DFT results

| Compound | Theory | Bond length r(Ta–H) (reactant 1, reacting bond) [angstrom] | BO_Mayer(Ta–H) of the reacting bond in reactant 1 | Hirshfeld partial charge on the Ta atom of the first reactant [e] | r(H-O) for the reacting bond of reactant 2 [angstrom] | Mayer bond order in reactant 2 of the H–O bond involved in the reaction |
|---|---|---|---|---|---|---|
| gas-phase protolysis TaHCp2(OH)2 + H2O → TaCp2(OH)3 + H2 | ωB97X-D3(BJ) | 1.75 | 0.89 | 0.53 | 0.96 | 1.00 |